Within PET-OMat-S (machine-learned potential), SrPt₂O₆ in P-31m, no. 162 is found to have a volume per atom of 14.6 A^3/atom.
Within HSE06+D3, C₄H₄N₈ in P2₁/c, no. 14 is found to have a d_min(H–first shell) of 1.074 Å and a maximum first-shell H–neighbour separation r_max of 1.077 Å.
Within r2SCAN meta-GGA, K₂LiAg₃V₂O₈ in P-4, no. 81 is found to have a volume per atom of 14.6 A^3/atom.
SrSn₃Ti₄O₁₂ in Amm2, no. 38 (at 16 GPa) was studied in r2SCAN meta-GGA, where its maximum first-shell Sn–neighbour separation r_max equals 2.443 Å and its relative change in volume ΔV/V0 equals -14.88 %.